Computed values

1. K₂ScCl₅ (space group #123): WC (remark: doubtful) CBM effective mass 2.46 m₀
2. ordered Cs₀.₂₅K₀.₇₅Cl (space group #65): DFT-PBEsol theoretical minimum direct band gap 4.897 eV
3. MgBeC₄ (space group #65): PET-MAD-S 1.6 (machine-learned potential) average volume per atom 11.5 Å3/atom
4. TaMo₂W₃ (space group #123), on the lattice of TaNb2W3: DFT-PBEsol e-ph resistivity at room temperature (I ∥ ab) 5.955 micro-ohm cm, phonon-limited resistivity along the c axis at room temperature 6.435 micro-ohm cm, electron-phonon coupling constant λ 0.260, mean free path of electrons at room temperature 17.04 nm
5. Na4AuI2Cl (space group P2/m): DD-r²SCANH theoretical electronic band gap 3.92 eV
6. Mo2Co3Ni (space group P-6m2): DFT-r2SCAN (remark: doubtful) average volume per atom 12.5 Å3/atom
7. PdNi₂Sn (space group #123): PET-OMat-S (machine-learned potential) average volume per atom 14.2 Å3/atom
8. LaYO₄ (space group #1): DFT-PBEsol minimum optical phonon frequency ω_min at the Γ point (imaginary modes negative) 121.7 cm⁻¹, one-third of the trace of the high-frequency dielectric tensor 4.375, n_avg (long-wavelength limit, mean over directions) 2.092
9. antiperovskite Cr₃PtN: DFT-HSE06 (remark: not the ground state; doubtful) average volume per atom 10.9 Å3/atom
10. BeZn₃S₄ (space group #215): mBJ harmonic average of the effective mass of holes over crystal directions 0.598 m₀
11. SrMoF₆ (space group #149): PET-OMat-S (machine-learned potential) (remark: without LO-TO splitting) ω_max(Γ) 585 cm⁻¹
12. Al2B3N5 (space group Imm2), -2% biaxial strain in the (001) plane: PET-OMAD-S+D3(BJ) (machine-learned potential) average volume per atom 7.3 Å3/atom
13. TaCrMn (space group #74): DFT-r2SCAN (remark: without LO-TO splitting) ω_max(Γ) 392 cm⁻¹
14. SrCO₃ (strontium carbonate) (space group #160): DFT (LDA) theoretical electronic band gap 4.35 eV
15. Rb₂GeF₄Br₂ (space group #139): DFT (LDA) ΔEf -2.43 eV atom⁻¹
16. Zr₇Au (space group #123), on the lattice of Nb7Au: HSE12s DOS near EF (about ±0.2 eV) 0.821 states/eV per atom
17. ordered Cd₀.₅Zn₀.₅S₀.₅Se₀.₅ (space group #156), -1.6% biaxial strain in the (0001) plane: Stillinger-Weber (force field) minimum optical phonon frequency ω_min at the Γ point (imaginary modes negative) 40.21 cm⁻¹
18. VTiSiC₃ (space group #156): vdW-DF2 ΔEf -0.17 eV atom⁻¹
19. RbScTe₂ (space group #166), -1% uniaxial strain along [1-100]: DFT-HSE06 theoretical minimum direct band gap 2.207 eV
20. ordered LiMg₀.₅Hg₀.₅As (space group #115): LC-ωPBE theoretical electronic band gap 4.96 eV
21. Sc₂ZnGeO₆ (space group #146), +1.8% shear strain between [11-20] and [1-100]: DD-PBE0 theoretical electronic band gap 5.84 eV
22. V4I5Br3 (space group Cm): r²SCAN+D3(BJ) (remark: not the ground state) I–neighbour distance averaged over the 3 closest atoms 2.829 Å, Br–neighbour distance averaged over the 3 closest atoms 2.670 Å
23. cuprite (copper(I) oxide), +0.75% uniaxial strain along [111]: DFT-PBEsol E_strain 0.026 meV atom⁻¹, uniaxial stress σ (positive in tension) 0.086 GPa
24. BSe (boron monoselenide) (space group #164): rev-vdW-DF2 (remark: without LO-TO splitting) ω_max(Γ) 1027 cm⁻¹
25. Ag₃Al (space group #65): r²SCAN+SOC average volume per atom 16.7 Å3/atom
26. Ti₃MoRu₂ (space group #123): DFT-r2SCAN average volume per atom 14.8 Å3/atom
27. TiTeH₂ (space group #166): DFT (LDA) DOS near EF (about ±0.2 eV) 0.197 states/eV per atom
28. Rb₂NaRhI₆ (space group #164): DFT-PBEsol average volume per atom 40.6 Å3/atom
29. Y₂BiO₂ (space group #139), +1.5% uniaxial strain along [100]: DFT-r2SCAN minimum optical phonon frequency ω_min at the Γ point (imaginary modes negative) 56.92 cm⁻¹
30. RhZn2In (space group I-4m2): DFT-r2SCAN resistivity–mean free path product in the basal plane 12.09 10⁻¹⁶ Ω m², ρλ along the c-axis 19.22 10⁻¹⁶ Ω m²
31. Sc₃AlGeO₈ (space group #8): DFT-PBEsol aggregate shear-wave velocity VS 3.682 km/s, elastic Debye temperature θD 548.2 K
32. ordered Hf₀.₅Zr₀.₅Mn₂ (space group #216): DFT-HSE06 (remark: doubtful) average volume per atom 18.2 Å3/atom